## an interstitial O2 molecule in amorphous InGaZnO4 (cooled at 270 K/ps), at a site beside a void where it rests at charge 0 as a triplet O2 molecule, with O bonded to no metal, and O bonded to no metal, Fermi level at the conduction band minimum, against O2 gas
DD-PBE0 results
remark: a learned potential made the glass; not checked against measurements, and a related check on crystals missed; without dispersion; one site in one model; includes a lasting rearrangement of the glass
energy required to form the defect in charge state -1: -0.19 eV
energy required to form the defect in charge state -2: -0.98 eV

## α-cristobalite SiO2(101) surface with 4.9 single silanol groups per nm², band of the antisymmetric C-H stretch of CH3 bonded to N (the lower in wavenumber of 2 such; 3 modes per cell) at the reacting site after the step O-Hf(C5H5)(NMe2)2* → O-HfH(C5H5)(NMe2)* + MeN=CH2 (earlier: HfCp(NMe2)3 binds at O-H and loses NMe2 as HNMe2), in-plane cell area of 1.6 nm²
r2SCAN+rVV10 results
remark: such values missed their lab check in r2SCAN+rVV10; the product may have lower forms
lower end of the band's harmonic frequency range: 3003 1/cm
highest harmonic frequency in the band: 3044 1/cm